DFT results

crystal & space group & system & method & remark & result \\
\hline
VSi$_{2}$ (vanadium disilicide) & P6$_{2}$22 & C40-type structure, fully relaxed shear deformation in the (11$\bar{2}$1)[$\bar{1}$2$\bar{1}$$\bar{3}$] system & DFT-r2SCAN & this method missed its lab check & ideal shear strength τ$_{max}$ (first peak of true stress vs. strain) 23.1 GPa; theoretical strength as a fraction of the shear modulus (τ$_{th}$/μ) 0.145 \\
single niobium adatom at a close-packed step of Cu(100) & - & - & transition-state theory on PBEsol with r2SCAN+rVV10's prefactor & the same calculation in r2SCAN+rVV10 missed its lab check on barriers; the adatom is metastable, as it's lower once it enters or rearranges the surface; functionals disagree on its spin & hop frequency per pathway for crossing the descending step at 25 °C 3.9e-11 s⁻¹; hop frequency per pathway for crossing the descending step at 100 °C 1.6e-06 s⁻¹; hop frequency per pathway for crossing the descending step at 250 °C 0.30 s⁻¹; hop frequency per pathway for crossing the descending step at 400 °C 250 s⁻¹ \\
amorphous InGaZnO_x (In/Ga/Zn molar ratio 1/3/6) & - & Ga atom (bonded to 4 O; 2.60 Å from the defect) at interstitial H (charge -1; as a hydroxyl; nearest metals Zn at 2.3 Å, Zn at 2.4 Å, Ga at 2.6 Å, Zn at 2.6 Å and In at 3.0 Å) & LAK on r2SCAN geometries & such values missed their lab check; a learned potential made the glass; metals trap two of the electrons, and in HSE06 such forms are almost never as stable as charge +1; includes a lasting rearrangement of the glass & quadrupole interaction constant C_Q of the ⁷¹Ga nucleus 14.0 MHz \\
MoO$_{2}$Cl$_{2}$ on AlN(0001) carrying F at a 3:4 ratio to the top Al atoms & - & intact molecule, surface coverage 1.00 nm^-2 & r2SCAN+rVV10 & the slab has an unscreened polarization field; a bond of the surface opens & net charge of the adsorbed species by Bader partitioning -0.03 e; vacuum-level change caused by the adsorbate -0.02 eV \\
the reaction HfF2* → HfF* + F* on Hf/N-terminated HfN(100) & - & - & harmonic transition-state theory on RPBE//rev-vdW-DF2 & - & log10(k$_{1}$/s⁻¹), forward step, T = 200 °C -5.3; log10(k$_{1}$/s⁻¹), forward step, T = 300 °C -2.1; log10(k$_{1}$/s⁻¹), forward step, T = 400 °C 0.1; log10 of the reverse rate coefficient in s⁻¹ per surface site at 300 °C, for unit coverages of the reacting species 1.3 \\
(0001)-oriented β-Si$_{3}$N$_{4}$ with 6.0 NH$_{2}$ and 6.0 NH surface species per nm² & - & band of the twist of BH2 bonded to B and N (one mode per cell) at the reacting site after the step N-H* + B2H6 → N-B2H5* + H2, computational cell 1.5 nm² in area & DFT-PBEsol & such values missed their lab check in r2SCAN+rVV10; the product may have lower forms & harmonic frequency 879 cm⁻¹ \\
Ir(100): O$_{2}$* → 2 O* & - & - & harmonic transition-state theory on r2SCAN+rVV10//rev-vdW-DF2 & the same calculation in rev-vdW-DF2 missed its lab check on barriers; it probably has a faster way to split & log10(k$_{1}$/s⁻¹), forward step, T = 200 °C 11.7; log10(k$_{1}$/s⁻¹), forward step, T = 300 °C 11.9; log10(k$_{1}$/s⁻¹), forward step, T = 400 °C 12.1; log10 of the reverse rate coefficient in s⁻¹ per surface site at 300 °C, for unit coverages of the reacting species -9.3; log10 of the reactive sticking coefficient at 300 °C 0.0 \\
protonolysis channel of the gas-phase MoF5 + (CH3)2NNH2 reaction leading to Mo(CH3N(CH3)NH)F4 + HF & - & - & PW6B95-D3(BJ)//ωB97X-D3(BJ) & the same calculation in ωB97M-V missed its lab check on transition metals' reaction enthalpies & reaction enthalpy ΔH$_{r}$ (298 K) -68.0 kJ/mol \\
cubic yttria & - & Zr–Al complex (Zr$_{\mathrm{Y}}$–Al$_{\mathrm{Y}}$), charge state +1, C1 symmetry & DFT-r2SCAN & the structure may be metastable in r2SCAN & average Al–O bond length over 3 bonds to the defect Al 1.830 Å; total magnetic moment (spin contribution) 0 Bohr magnetons \\
vitreous TiO$_{2}$ & - & reaction Ti-O + HCl → Ti-Cl + H-O of one molecule with one Ti-O bond, initial state with the molecule next to one 1.92 Å bond chosen for a low-lying saddle point, target Ti bound to 5 O, departing O bound to 3 Ti at 101° and 131° from the bond & r2SCAN+rVV10 & a learned potential made the glass & interatomic distance from the attacked Ti center to the leaving-group O 1.97 Å; internuclear distance r between the attacked titanium and the chlorine of the attacking molecule 3.18 Å; distance of the transferred hydrogen atom from the molecule's chlorine atom 1.32 Å; d(O_leaving–H_transferred) 1.76 Å \\
solid Fe(C10H14O2)(CO)3 (C10H14O2 has SMILES CC(=O)OC1=CC(C)(C)CC=C1) & - & P$\bar{1}$ molecular crystal with 2 formula units in the primitive unit cell & rev-vdW-DF2 & - & crystal density 1.567 g/cm³; lowest zone-center optical phonon frequency 30 cm⁻¹ \\
conversion of surface-bound CH$_{3}$OH to surface-bound CH$_{2}$OH and one H adatom on Mo(321) with acac preadsorbed at an areal density of 1.8 nm⁻² & - & 1.67 nm² cell, acac: acetylacetonate & r2SCAN+rVV10//rev-vdW-DF2 & the same calculation in rev-vdW-DF2 missed its lab check on clean surfaces' barriers; the layer has a lower arrangement that the search missed; any barrier to entering the layer is left out & transition-state energy referenced to the vapor-phase reactant -0.50 eV \\
reaction (CH3)2NNH2* → N(CH3)2* + NH2* on Ru(0001) precovered with 1.3 hfac per nm² & - & 1.59 nm² cell, hfac: hexafluoroacetylacetonate & r2SCAN+rVV10//rev-vdW-DF2 & the same calculation in rev-vdW-DF2 missed its lab check on clean surfaces' barriers & activation energy (E$_{a}$) relative to the adsorbed reactant state 0.68 eV \\
amorphous SiOCN containing 11 atomic percent hydrogen (modeled as Si$_{40}$O$_{40}$N$_{18}$C$_{10}$H$_{14}$) & - & reaction Si-C + H2S → Si-SH + H-C of one molecule with one Si-C bond, one low-TS site: 2.03 Å Si–C bond, target Si with 1 O, 1 N and 2 C nearest neighbours, departing C with 4 Si nearest neighbours at angles of 99°, 115° and 116° to the bond & r2SCAN+rVV10 & this method missed its lab check on reaction energies; the glass is a bond-switching model & Gibbs energy of reaction Δ$_{r}$G (25 °C, all partial pressures 1 bar) 0.94 eV; Gibbs energy of reaction Δ$_{r}$G (400 °C, all partial pressures 1 bar) 1.58 eV; Gibbs energy of reaction Δ$_{r}$G (900 °C, all partial pressures 1 bar) 2.41 eV \\
otherwise clean GaP(001)-2×4 with mixed dimers & - & reaction AsH3(g) + Cl* → AsH2* + HCl(g) (exchange with a surface group; the molecule's H atom bonds to the surface group's Cl atom, and the rest of the molecule stays on the surface) at a surface Ga atom, a neighbouring P bears H, 2.36 nm² cell & transition-state theory on RPBE//r2SCAN+rVV10 & not checked against measurements; the barrier may be largely the molecule's release from another site & log10 of the barrier-crossing rate in s⁻¹ per vacant site from the gas phase at 400 °C and 1 Torr -4.9; log10 of the barrier-crossing rate in s⁻¹ per vacant site from the gas phase at 550 °C and 1 Torr -3.6; log10 of the barrier-crossing rate in s⁻¹ per vacant site from the gas phase at 700 °C and 1 Torr -2.6 \\
Al vacancy near the heterointerface of Al$_{0.25}$Ga$_{0.75}$N grown pseudomorphically on GaN(0001) & - & 1.6 Å deep on the Al$_{0.25}$Ga$_{0.75}$N side of interface 1 with Ga-polar (0001) GaN, 4 N neighbours & DFT-r2SCAN & one site in one model; a metastable level in HSE06; the defect moves or rebonds away from this site; the same calculation in HSE06 missed its lab check & ε(+3/+2) − E$_{VBM}$, GaN 0.39 eV \\
amorphous InGaZnO_x (In/Ga/Zn molar ratio 2/1/2) & - & O atom (bonded to 2 In, 1 Ga and 1 Zn; 3.84 Å from the defect) at an O vacancy holding one H (charge -1; as H on metal; the missing O was bonded to 1 In, 1 Ga and 1 Zn; nearest metals Ga at 1.8 Å, Zn at 1.9 Å, Zn at 2.5 Å, In at 2.7 Å and Ga at 3.6 Å) & HSE06 on r2SCAN geometries & such values missed their lab check; a learned potential made the glass; it may ionize in a larger cell; metals trap two of the electrons, and in HSE06 such forms are almost never as stable as charge +1 & C_Q (e²qQ/h) of ¹⁷O -3.15 MHz \\
Q³ α-cristobalite SiO$_{2}$(101) surface (4.9 SiOH nm⁻²) & - & band of the Si-O stretch of OH bonded to Si and Zr (one mode per cell) at the reacting site after the step Zr-O-H* + Hf(NMe2)4 → Zr-O-Hf(NMe2)3* + HNMe2 (earlier: ZrCl4 binds at O-H and loses Cl as HCl, then H2O replaces the grafted group's Cl with OH, releasing HCl (three times)), computational cell 1.6 nm² in area & r2SCAN+rVV10 & not checked against measurements; the product may have lower forms & IR band intensity per simulation cell (electric field along the surface normal) 21 km/mol \\
reaction CoCp(CO)2* → CoCp(CO)* + CO* on Si-terminated CoSi2(111) precovered with 2.0 (Cp) per nm² & - & slab area 1.49 × 10⁻¹⁴ cm² per cell & harmonic transition-state theory on r2SCAN+rVV10//rev-vdW-DF2 & the same calculation in rev-vdW-DF2 missed its lab check on clean surfaces' barriers; the layer rearranges into a higher form than its reference, and a lower one may exist; the search may have missed a lower arrangement of the layer; may be too fast, as any rise to the separated fragments isn't counted & log10(k$_{1}$/s⁻¹), forward step, T = 200 °C 5.1; log10(k$_{1}$/s⁻¹), forward step, T = 300 °C 6.5; log10(k$_{1}$/s⁻¹), forward step, T = 400 °C 7.5; log10 of the reactive uptake coefficient at 300 °C, excluding site blocking by the layer -0.9 \\
bare MgO(100) & - & surface Mg atom (bonded to 3 O, and to F of the adsorbate; 0.6 Å above the adsorbate-free surface's top heavy atom) beside reacted XeF2 (split into Xe (with no bond to the surface) and 2 × F (on Mg)), coverage 0.71 per nm² & PBEsol ΔSCF on r2SCAN+rVV10 geometries & its lab check passed, but had no case like this; other products may be lower & Mg 2p3/2 binding energy shift relative to the substrate peak 1.21 eV \\
amorphous-phase InGaZnO$_{4}$ & - & O atom (bonded to 2 In and 2 Zn; 2.49 Å from the defect) at an O vacancy holding one H (charge -1; as H on metal; the missing O was bonded to 1 In and 2 Ga; nearest metals Ga at 1.7 Å, Ga at 1.8 Å, In at 2.4 Å, Zn at 2.8 Å and Zn at 3.2 Å) & DFT-r2SCAN & not checked against measurements; a learned potential made the glass; metals trap two of the electrons, and in HSE06 such forms are almost never as stable as charge +1; without the cell's charged background, about 0.2 eV higher per unit of positive charge; with the core hole its sign may differ & initial-state chemical shift of the O 1s binding energy from its mean in the defect-free film -0.09 eV; initial-state contribution to the O 1s binding energy shift, referenced to the same atom with no defect present -0.17 eV \\
ScAl & Pm-3m & Ge migration by the vacancy mechanism, starting from Ge on Sc's site and a vacancy of Sc, whose lowest pair has Ge moved to Al's site & PBEsol on r2SCAN geometries & not checked against measurements; an upper bound; activation energies built on it missed their lab check & activation energy for migration in three dimensions 1.34 eV; peak energy of the highest impurity–vacancy exchange step, measured from the most strongly bound impurity–vacancy pair 1.07 eV \\
adsorbed layer of NH$_{2}$ on Al-terminated NiAl(100) & - & slab area 1.0 × 10⁻¹⁴ cm² per cell & rev-vdW-DF2 & - & work function at a coverage of 8.0 per nm² 2.73 eV; mean Bader partial charge summed over each adsorbate, at 8.0 adsorbates per square nanometer -0.86 e; work function at a coverage of 10.0 per nm² 2.82 eV; mean Bader partial charge summed over each adsorbate, at 10.0 adsorbates per square nanometer -0.84 e; work function at a coverage of 12.1 per nm² 2.64 eV; mean Bader partial charge summed over each adsorbate, at 12.1 adsorbates per square nanometer -0.85 e \\
rhombohedral LAO & R$\bar{3}$c & N atom occupying an O lattice site (N$_{\mathrm{O}}$), total magnetic moment 1 μB for q = +2 and 2 μB for q = +1, metastable configuration at q = +1 & HSE06 + one-dimensional multiphonon theory & one charge is never the lowest (negative U); a lower electronic state was found; from an extrapolated curve; near or past the s-wave limit, so it only shows fast capture; such values missed their lab check badly, and real capture can be far faster & direct multiphonon electron capture cross-section at 300 K, charge state +2 8.3e-14 cm²; direct multiphonon electron capture cross-section at 150 K, charge state +2 7.2e-14 cm²; direct multiphonon electron capture cross-section at 450 K, charge state +2 8.2e-14 cm²; direct multiphonon electron capture coefficient at 300 K for the defect in charge state +2 1.3e-06 cm³/s; E$_{a}$ of the electron capture cross section around 300 K, defect initially in charge state +2 0.00 eV \\